formation of the WFCl⁺/F⁻ ion pair in electron collisions with free WF2Cl molecules / B2GP-PLYP-D3(BJ)//ωB97X-D3(BJ) (remark: not checked against measurements) / thermochemical threshold energy at 0 K 10.40 eV
gaseous Mn(thd)2, thd: 2,2,6,6-tetramethyl-3,5-heptanedionato / ωB97M(2)//PBE0-D3(BJ) / energy of the quartet relative to the sextet 77.9 kJ/mol
the gas-phase reaction MoH2Cp2 + Si(NH2)4 → MoH(NH2)Cp2 + SiH(NH2)3, second reactant: a molecular model of an amino group; surface modeled: silicon nitride / transition-state theory with Eckart tunneling on PW6B95-D3(BJ)//ωB97X-D3(BJ) (remark: not checked against measurements) / log10 of the rate constant in cm³ molecule⁻¹ s⁻¹ (100 °C, high-pressure limit) -46.3 / log10 of the rate constant in cm³ molecule⁻¹ s⁻¹ (200 °C, high-pressure limit) -39.9 / log10 of the rate constant in cm³ molecule⁻¹ s⁻¹ (300 °C, high-pressure limit) -35.7 / log10 of the rate constant in cm³ molecule⁻¹ s⁻¹ (400 °C, high-pressure limit) -32.7
aqueous conversion of [BiCl2(OH)(H2O)2] (distorted square pyramidal, singlet) to [BiCl2(OH)(H2O)] (seesaw, singlet), H₂O(l) used to balance the equation / PBE0-D3(BJ)/SMD//B3LYP-D4 with no outer waters (remark: not checked against measurements) / standard Gibbs energy change at 25 °C -5.8 kJ/mol